{"formula": "(101)-oriented alpha-cristobalite SiO2 with 4.9 Q3 Si-OH surface sites per nm²", "case": "band of the Si-O stretch of OH bonded to Hf and Si (one mode per cell) at the reacting site after the step Hf-O-H* + ZrCl4 → Hf-O-ZrCl3* + HCl (earlier: HfCl4 binds at O-H and loses Cl as HCl, then H2O replaces the grafted group's Cl with OH, releasing HCl (three times)), in-plane cell area of 1.6 nm²", "xc": "r²SCAN+rVV10", "remark": "not checked against measurements; the product may have lower forms; less sure, as it couples to atoms that were held", "IR band intensity per simulation cell (electric field along the surface normal) [km/mol]": 7.4}
{"formula": "amorphous In-Ga mixed oxide with a molar In-to-Ga ratio of 1:5", "case": "O atom (bonded to 1 In and 3 Ga; to 2 In and 2 Ga without the defect; 2.50 Å from the defect) at an O vacancy (charge +2; the missing O was bonded to 1 In and 2 Ga; nearest metals In at 2.3 Å, Ga at 2.5 Å, Ga at 2.9 Å, Ga at 3.1 Å and Ga at 3.3 Å)", "xc": "r2SCAN", "remark": "not checked against measurements; a learned potential made the glass; includes a lasting rearrangement of the glass; without the cell's charged background, about 0.2 eV higher per unit of positive charge; with the core hole its sign may differ", "O 1s XPS binding energy shift (initial-state approximation) referenced to the mean of all O sites in the defect-free film [eV]": 0.34, "initial-state O 1s core-level binding energy shift relative to the same atom in the defect-free structure [eV]": -0.15}
{"formula": "zinc blende GaP", "case": "Sn at the P position, charge +1, spin 1, about C3v symmetry, nucleus: Ga with 3 P at 2.35 Å and 1 Sn at 2.53 Å, 2.53 Å from the atom with the most spin", "xc": "HSE06", "remark": "the ground state is unsure", "spin density integrated over the atom's Voronoi cell [electrons]": -0.003, "s-projected spin magnetization within the atom's PAW sphere [electrons]": -0.007, "p-orbital spin population in the atom's PAW sphere [electrons]": -0.014, "d contribution to the site's PAW-sphere spin magnetisation [electrons]": 0.011}
{"formula": "cleavage of SiH3CH3* into SiH2CH3* and H* on the (100) face of Co/Si-terminated CoSi predosed with 0.6 iPr-dad per square nanometre", "case": "1.56 nm² cell, iPr-dad: 1,4-diisopropyl-1,4-diazabutadiene", "xc": "harmonic transition-state theory on r²SCAN+rVV10//rev-vdW-DF2", "remark": "the same calculation in rev-vdW-DF2 missed its lab check on clean surfaces' barriers; the energy of spin polarization is rev-vdW-DF2's; an adsorbed state may be short-lived; it may split as it lands; the slab's lower magnetic state isn't used", "log10 of the rate constant of the forward reaction in s⁻¹ at 200 °C": 11.0, "log10 of the rate constant of the forward reaction in s⁻¹ at 300 °C": 11.4, "log10 of the rate constant of the forward reaction in s⁻¹ at 400 °C": 11.7}
{"formula": "zinc-blende GaAs", "sg": "F-43m", "case": "Zr on Ga's site, neutral, 1 unpaired electron", "xc": "r2SCAN", "Zr self-force constant along the softest principal axis [eV/Å²]": 12.1, "on-site force constant of Zr along the intermediate principal axis [eV/Å²]": 12.1, "Zr self-force constant along the stiffest principal axis [eV/Å²]": 12.8}
{"formula": "amorphous oxide with a metal composition of In:Ga:Zn = 2:1:3", "case": "In atom (bonded to 6 O; 2.75 Å from the defect) at interstitial H (charge -1; as a hydroxyl; nearest metals Zn at 2.5 Å, In at 2.5 Å, Zn at 2.5 Å, Zn at 2.6 Å and In at 2.7 Å)", "xc": "HSE06 on r²SCAN geometries", "remark": "such values missed their lab check, which had only other elements; a learned potential made the glass; it may ionize in a larger cell; metals trap two of the electrons, and in HSE06 such forms are almost never as stable as charge +1; the sign means little, as η is near 1", "¹¹⁵In NMR quadrupolar coupling parameter C_Q [MHz]": 223}
{"formula": "COH adsorbate on the Si-terminated (021) surface of ZrSi2 (axis setting c < a < b)", "xc": "rev-vdW-DF2", "shortest C-Si distance (adsorbate C, surface Si) [Å]": 1.90, "shortest C-Zr distance (adsorbate C, surface Zr) [Å]": 2.59, "C-O bond length of the adsorbed species [Å]": 1.42, "O-H bond length of the adsorbed species [Å]": 0.98}
{"formula": "decomposition of adsorbed TaF5 to adsorbed TaF4 and adsorbed F on aluminum-terminated Al3Ta(110) with 17.2 preadsorbed aluminum atoms per square nanometer", "case": "in-plane cell area 1.4 nm²", "xc": "harmonic transition-state theory on RPBE//rev-vdW-DF2", "remark": "may be too fast, as any rise to the separated fragments isn't counted", "log10 of the reactive sticking probability at 300 °C": -10.0}
{"formula": "T-phase (P42/nmc) ZrO2 (110) film with 6 layers of metal ions and vacuum on both sides", "case": "indexed with a = 3.6 Å, b = 3.6 Å, c = 5.2 Å, coverage of 1 NH3 per 26 Å² on each surface", "xc": "LDA on r²SCAN+rVV10 geometries", "remark": "not checked against measurements; the bare film is only metastable; it may have no barrier to the lower form; only metastable", "integral adsorption energy per NH3, starting from the uncovered film (negative for exothermic uptake) [eV]": -1.685}
{"formula": "β-Ga2O3", "sg": "C2/m", "case": "Bi at the Ga position, 6-fold O-coordinated Ga site, mean distance 2.00 Å, total magnetic moment 0 μB for q = +2 and 1 μB for q = +1", "xc": "HSE06", "remark": "such energies were too low in their lab check", "vertical transition energy for radiative electron capture, initial charge state +2 [eV]": 0.95, "vertical defect-to-conduction-band transition energy, initial charge +1 [eV]": 3.37}
{"formula": "N on O's site near the interface of SiO2 on the polar faces of GaN", "case": "2.6 Å into the amorphous SiO2 from interface 2, the N face, (000-1), of GaN against SiO2, at a site bonded to 2 Si", "xc": "HSE06", "remark": "one site in one model", "net spin magnetic moment in charge state +2 [μB]": 1, "minimum bond length at the N atom (N–O bond), charge state +2 [Å]": 1.314, "intrinsic atomic orbital (IAO) partial charge of N in charge state +2 [e]": -0.25, "maximum Hirshfeld spin moment on a single atom (N), charge state +2 [μB]": 0.58}
{"formula": "single interstitial Ni atom in a-SiOCN:H with 11% H", "case": "q = 0, average of the lowest-energy sites of the cells", "xc": "DD-PBE0 on r²SCAN geometries", "remark": "not checked against measurements; the glass is a bond-switching model", "solution energy (atomic Ni reference) [eV]": -1.78}